Calculated properties

Task: estimate the PBEsol result for the band of the scissor of BH2 bonded to two Si (one mode per cell) at the reacting site after the step B2H6(g) → BH3* + BH3(g) (at the two atoms of one dimer (bare Si and bare Si)) on otherwise H-covered Si(001)-2×1 (2.4 nm² cell) (remark: not checked against measurements; the product may have lower forms).
Answer: infrared intensity (per cell, field normal to the surface) 6.8 km/mol

Q: What does PBEsol give for the band of the Si-O stretch of O bonded to Hf and Si (the higher in wavenumber of 2 such; one mode per cell) at the reacting site after the step O-H* + O-Hf(NEtMe)3* → (O)2Hf(NEtMe)2* + HNEtMe (earlier: Hf(NEtMe)4 binds at O-H and loses NEtMe as HNEtMe) on amorphous SiO2 with 4.1 OH per nm² (1.5 nm² cell) (remark: not checked against measurements; one small patch, and a learned potential made the glass; the product may have lower forms)?
A: The infrared intensity (per cell, field normal to the surface) is 150 km/mol.

Q: What does PBEsol give for the band of the scissor of NH2 bonded to Si (one mode per cell) at the reacting site before the step N-H* + SiH2I2 → N-SiH2I* + HI on β-Si3N4(0001) surface terminated with 6.0 NH2 and 6.0 NH per nm² (cell area 1.5 nm²) (remark: not checked against measurements)?
A: The infrared intensity (per cell, field normal to the surface) is 29 km/mol.